r2SCAN gives tetragonal Al2 As2 Mg1 Te2 Zn1 (space group No. 113) a ΔE_f of -0.65 eV/atom.
r2SCAN predicts that a (100)-oriented orthorhombic Ge3 Rh5 surface (space group No. 55) (remark: on (100), nearest to Rh) has a final-state energy for CH4 dissociation onto adjacent sites (r2SCAN) of 0.30 eV.
r2SCAN predicts that rhombohedral B11 Rh2 Zr4 (space group No. 166) has a G of 159 GPa and an E of 394 GPa.
r2SCAN gives skutterudite PrFe4As12 a G of 97 GPa and an E of 229 GPa.
r2SCAN predicts that the (07-72) surface of ScTi6Ru7 (space group R-3) has a vacuum work function of 3.67 eV.
r2SCAN gives rhombohedral Al4 Co2 Mn1 (space group No. 166) a bulk modulus B_0 of 144 GPa.
r2SCAN predicts that a (103)-oriented tetragonal Mg2 P4 Si1 Sn1 surface (space group No. 82) has a surface energy per unit area of 0.94 J m⁻².
r2SCAN gives a (211)-oriented beta-CoAl surface a vacuum work function of 4.57 eV.
r2SCAN gives orthorhombic O6 Sr1 V2 (space group No. 62) a bulk modulus B_0 of 84 GPa.
r2SCAN predicts that Sc6Ta3C8Br (space group P63/mmc) has a bulk modulus B_0 of 180 GPa.
r2SCAN gives RbSc6N3S4 (space group P-3m1) a density of 3.87 g/cm^3, a formation energy ΔE_cp relative to the most competing phases of 125 meV atom⁻¹, a cohesive energy per atom of 5.64 eV/atom and a D(E_F) of 0.31 per eV per atom.
r2SCAN predicts that τ-boride Ti3Ni20B6 has a ΔE_f of -0.43 eV/atom.
r2SCAN gives monoclinic Mg7 O40 Rh1 Sn15 Tl1 (space group No. 6) a theoretical band gap with SOC of 0.46 eV.
r2SCAN predicts that ZrNiIr (space group P63/mmc) has a G of 71 GPa and an E of 192 GPa.
PBEsol predicts that trigonal Ba1 Bi1 Li7 (space group No. 156) has a ΔE_f of -0.18 eV/atom.
r2SCAN predicts that Cu6GeSi2S9 (space group Imm2) has a magnetization M of 0.00 Bohr magnetons per atom.